BeO (#225)
functional: r2SCAN meta-GGA
electron band mass: 0.44 m_e

baddeleyite-type TaNO, P = 20 GPa
functional: HSE06 hybrid DFT
electron band mass: 0.71 m_e

C₁₀H₂₄P₂O₄ (#12), P = 2 GPa
functional: HSE06+D3(BJ)
electron band mass: 2.14 m_e

CH₃N₃O₂S (#2), +3% uniaxial deformation along [001], cell otherwise fixed
functional: rVV10
remark: doubtful
electron band mass: 4.56 m_e

Ga₄Al₃As₇ (#146)
functional: vdW-DF-C09
remark: doubtful: the result may owe much to the strain of another method's geometry
electron band mass: 0.07 m_e

Ba₂BiSb₃O₈ (#8)
functional: rSCAN
electron band mass: 2.43 m_e

MgB₂Te₄ (#87)
functional: LMBJ
electron band mass: 0.37 m_e

Na2SiSe3 (Cmc21)
functional: BLYP
electron band mass: 0.30 m_e